DFT results

- Co₆BPb₂ (P6̄2m): PBEsol+DMFT calculated bandgap 0.00 eV
- SnFeH (Pmma): PBEsol+SOC density of states N(E) averaged over approximately EF ± 0.2 eV 0.308 states/eV per atom, largest single-site spin moment (m_max) 1.075 μB, maximum absolute local orbital moment 0.031 μB
- Ti2RuNiSb2 (I-42d): vdW-DF3-opt1 effective mass of electrons 1.00 mₑ
- Hg₃ZnS₄ (Amm2): PET-OMAD-S (machine-learned potential) enthalpy of formation -0.33 eV atom⁻¹